Simulation summary

| Crystal | Symmetry | System | Functional | Remark | Result |
|---|---|---|---|---|---|
| rhombohedral BiSc3N | R-3m | - | optB88-vdW | - | near-Fermi-level density of states (DOS, window half-width ≈ 0.4 eV) 0.969 states/eV per atom |
| orthorhombic nickel bismuthide | Cmcm | substitutional iron on the nickel site (Fe_Ni), 1-in-12 replacement | optB88-vdW | - | near-Fermi-level density of states (DOS, window half-width ≈ 0.4 eV) 0.712 states/eV per atom; spin polarization P close to the Fermi level -13.10 %; total magnetization of the cell 2.685 μ_B; highest spin magnetic moment among all atomic sites 2.386 μ_B |
| hexagonal Co3Ru3MoW | P-6m2 | substitutional rhodium on the ruthenium site (Rh_Ru), 1-in-9 replacement | AM05 | - | near-Fermi-level density of states (DOS, window half-width ≈ 0.4 eV) 0.928 states/eV per atom |
| orthorhombic Ag2TeSe4 | Pbam | substitutional arsenic on the selenium site (As_Se) (2-fold site), 1-in-16 replacement | DFT-r2SCAN | doubtful: the cells may differ in a second way, such as a distortion that only some of them made, so their differences needn't come from the stated change | near-Fermi-level density of states (DOS, window half-width ≈ 0.4 eV) 0.384 states/eV per atom |
| trigonal ordered Hf0.5Ti0.5Te2 | P-3m1 | neutral missing hafnium atom (v_Hf), supercell of 36 atoms | mBEEF | - | near-Fermi-level density of states (DOS, window half-width ≈ 0.4 eV) 0.504 states/eV per atom |
| Ca3Mg2Ga | C2/m | - | DFT (LDA) | - | near-Fermi-level density of states (DOS, window half-width ≈ 0.4 eV) 0.707 states/eV per atom |
| rhombohedral Zn8AuMg3 | R3m | - | DFT-r2SCAN | - | near-Fermi-level density of states (DOS, window half-width ≈ 0.4 eV) 0.234 states/eV per atom |
| rhombohedral MoTi4C5 | R-3m | substitutional nitrogen on the carbon site (N_C) (site 1 of 3), 1-in-20 replacement | HSE12s | - | near-Fermi-level density of states (DOS, window half-width ≈ 0.4 eV) 0.203 states/eV per atom |
| hexagonal AlCu11 | P-62m | - | BEEF-vdW | - | near-Fermi-level density of states (DOS, window half-width ≈ 0.4 eV) 0.298 states/eV per atom |
| Co9PdB4P2 | C2/m | far pair | AM05 | - | near-Fermi-level density of states (DOS, window half-width ≈ 0.4 eV) 1.004 states/eV per atom; spin polarization P close to the Fermi level -13.72 %; total magnetization of the cell 4.307 μ_B; highest spin magnetic moment among all atomic sites 0.399 μ_B |
| rock-salt InP | Fm-3m | Te substituting for P, 1 in 27 | HSEsol | doubtful | near-Fermi-level density of states (DOS, window half-width ≈ 0.4 eV) 0.334 states/eV per atom |
| 1T-vanadium(IV) sulfide | - | substitutional scandium on the vanadium site (Sc_V), 1-in-9 replacement | rVV10 | - | near-Fermi-level density of states (DOS, window half-width ≈ 0.4 eV) 0.610 states/eV per atom; spin polarization P close to the Fermi level 34.16 %; total magnetization of the cell 5.873 μ_B; highest spin magnetic moment among all atomic sites 0.757 μ_B |
| NbNi2Al5 | C2/m | Fe substituting for Ni, 1 in 8 | DFT-r2SCAN | - | near-Fermi-level density of states (DOS, window half-width ≈ 0.4 eV) 0.291 states/eV per atom |
| monoclinic W3TaS4Se4 | Cm | substitutional antimony on the selenium site (Sb_Se) (site 4 of 4), 1-in-8 replacement | vdW-DF-C09 | - | near-Fermi-level density of states (DOS, window half-width ≈ 0.4 eV) 0.255 states/eV per atom |
| Fe3S | I-4 | - | DFT-r2SCAN | - | near-Fermi-level density of states (DOS, window half-width ≈ 0.4 eV) 0.703 states/eV per atom; spin polarization P close to the Fermi level -38.62 %; highest spin magnetic moment among all atomic sites 2.637 μ_B |
| GaTa2C MAX phase | P6_3/mmc | substitutional silicon on the carbon site (Si_C), 1-in-8 replacement | DFT-HSE06 | - | near-Fermi-level density of states (DOS, window half-width ≈ 0.4 eV) 0.321 states/eV per atom |
| HfZrS3Te | P-3m1 | neutral S vacancy (site 2 of 3), 36-atom cell | r2SCAN+D3(BJ) | - | near-Fermi-level density of states (DOS, window half-width ≈ 0.4 eV) 0.360 states/eV per atom |
| hexagonal Hf3N | P6_322 | substitutional molybdenum on the hafnium site (Mo_Hf), 1-in-18 replacement | DFT-PBEsol | - | near-Fermi-level density of states (DOS, window half-width ≈ 0.4 eV) 0.593 states/eV per atom |
| W3GaAl3Ge2 | C2 | In substituting for Al (next to 3 Ga, 2 Ge and 5 W), 1 in 9 | optB88-vdW | - | near-Fermi-level density of states (DOS, window half-width ≈ 0.4 eV) 0.354 states/eV per atom |
| tetragonal ZnLa2O2 | I4/mmm | substitutional sulfur on the oxygen site (S_O), 1-in-10 replacement | HSE12s | - | near-Fermi-level density of states (DOS, window half-width ≈ 0.4 eV) 0.380 states/eV per atom |
| tetragonal Ga6AgLa | P4/mmm | neutral missing silver atom (v_Ag), supercell of 32 atoms | DFT-HSE06 | - | near-Fermi-level density of states (DOS, window half-width ≈ 0.4 eV) 0.233 states/eV per atom |
| TiCu4ZnAl2 | P4/mmm | Au substituting for Zn, 1 in 4 | DFT-HSE06 | - | near-Fermi-level density of states (DOS, window half-width ≈ 0.4 eV) 0.319 states/eV per atom |
| tetragonal ordered Ba0.5Ca0.5IrN | P-4m2 | neutral missing barium atom (v_Ba), supercell of 24 atoms | DFT-PBEsol | doubtful | near-Fermi-level density of states (DOS, window half-width ≈ 0.4 eV) 0.483 states/eV per atom |
| tetragonal Pd2YMg | P4/mmm | substitutional silver on the magnesium site (Ag_Mg), 1-in-8 replacement | DFT-HSE06 | - | near-Fermi-level density of states (DOS, window half-width ≈ 0.4 eV) 0.335 states/eV per atom |
| orthorhombic Sn4Cu6Pd5Co | Fmmm | - | HISS | - | near-Fermi-level density of states (DOS, window half-width ≈ 0.4 eV) 0.277 states/eV per atom; spin polarization P close to the Fermi level 1.87 %; highest spin magnetic moment among all atomic sites 1.943 μ_B |
| orthorhombic ordered Sr2Al1.5Ga1.5 | Amm2 | - | r2SCAN+SOC | - | near-Fermi-level density of states (DOS, window half-width ≈ 0.4 eV) 0.552 states/eV per atom |
| Si2CGe | Pmm2 | B substituting for Si (site 6 of 6), 1 in 24 | r2SCAN+rVV10 | - | near-Fermi-level density of states (DOS, window half-width ≈ 0.4 eV) 0.109 states/eV per atom |
| HfZrN2 | Pmmn | neutral Hf vacancy, 32-atom cell | vdW-DF2 | - | near-Fermi-level density of states (DOS, window half-width ≈ 0.4 eV) 0.281 states/eV per atom |
| orthorhombic AuRhAg2 | Cmmm | - | DFT (LDA) | - | near-Fermi-level density of states (DOS, window half-width ≈ 0.4 eV) 0.862 states/eV per atom; spin polarization P close to the Fermi level -14.02 %; highest spin magnetic moment among all atomic sites 0.417 μ_B |
| rhombohedral GaIr3Y2 | R-3m | neutral missing gallium atom (v_Ga), supercell of 24 atoms | r2SCAN-L | doubtful: the average over energy may be far from the value at the Fermi level itself, and can even change the other way | near-Fermi-level density of states (DOS, window half-width ≈ 0.4 eV) 0.669 states/eV per atom |
| orthorhombic ordered Sn0.5Ge2.5C | Pmm2 | - | DFT-PBEsol | doubtful | near-Fermi-level density of states (DOS, window half-width ≈ 0.4 eV) 0.275 states/eV per atom |
| Mn6Fe5Ge | Cmmm | - | optPBE-vdW | - | near-Fermi-level density of states (DOS, window half-width ≈ 0.4 eV) 1.228 states/eV per atom; spin polarization P close to the Fermi level 39.74 %; highest spin magnetic moment among all atomic sites 1.959 μ_B |